Computed values

Q: What does hybrid DFT (HSE06) give for Na5BrCl4 in R-3m?
A: The calculated minimum direct band gap is 5.53 eV.